Simulation summary

C₁₆H₁₆N₂O₅Zn [No. 2]
functional: r2SCAN+rVV10 shifted to the HSE06 gap
optical absorption edge at 1 μm⁻¹ (direct transitions only): 4.72 eV
calculated absorption onset relative to the band gap: 0.02 eV
optical absorption edge at 10 μm⁻¹ (direct transitions only): 5.36 eV
absorption coefficient at 589 nm from direct transitions: 0.00 per μm
ideal solar cell efficiency for a 0.5 μm thick absorber with direct absorption only: 0.0 %

As₈O₁₈Th [No. 15]
functional: r2SCAN shifted to the HSE06 gap
optical absorption edge at 1 μm⁻¹ (direct transitions only): 5.60 eV
calculated absorption onset relative to the band gap: 0.11 eV
optical absorption edge at 10 μm⁻¹ (direct transitions only): 5.99 eV
absorption coefficient at 589 nm from direct transitions: 0.00 per μm
ideal solar cell efficiency for a 0.5 μm thick absorber with direct absorption only: 0.0 %

Er2O2Se [P-3m1]
functional: r2SCAN shifted to the HSE06 gap
remark: 4f levels left out
optical absorption edge at 1 μm⁻¹ (direct transitions only): 4.15 eV
calculated absorption onset relative to the band gap: 1.01 eV
optical absorption edge at 10 μm⁻¹ (direct transitions only): 4.92 eV
absorption coefficient at 589 nm from direct transitions: 0.00 per μm
ideal solar cell efficiency for a 0.5 μm thick absorber with direct absorption only: 0.2 %

I₃Si [No. 148]
functional: r2SCAN+rVV10 shifted to the HSE06 gap
optical absorption edge at 1 μm⁻¹ (direct transitions only): 3.85 eV
calculated absorption onset relative to the band gap: 0.16 eV
optical absorption edge at 10 μm⁻¹ (direct transitions only): 4.06 eV
absorption coefficient at 589 nm from direct transitions: 0.00 per μm
ideal solar cell efficiency for a 0.5 μm thick absorber with direct absorption only: 0.2 %